First-principles data

Calculations on cubic W (tungsten) (space group Im-3m) (pure shear stress on the (110) plane in the [1-11] direction) with r2SCAN (remark: not checked against measurements) yield an engineering shear strain γm corresponding to the stress maximum of 17.5 %.

Calculations on the (431) twinning boundary in β-phase Sn with r2SCAN (remark: r2SCAN puts another bulk phase lower; a lower structure may exist) yield a d_min(Sn-Sn) of 2.93 Å.

Calculations on a W substitutional on Te (W_Te) in alpha-tellurium dioxide with r²SCAN with HSE06 band edges (remark: a further charge may be stable) yield a highest stable defect charge state of 2 e and a lower limit of the stable charge states of 0.00 e.

With HSE06, we obtain for hexagonal B1 Lu1 Ni4 (space group P6/mmm) (remark: not checked against measurements; this method has a lower state, which isn't used) a ρλ along the a axis at constant λ of 25.5 ×10⁻¹⁶ Ω m², a ρ₀λ product along c (constant mean free path approximation) of 9.40 ×10⁻¹⁶ Ω m² and a ρλ averaged over directions at constant λ of 16.2 ×10⁻¹⁶ Ω m².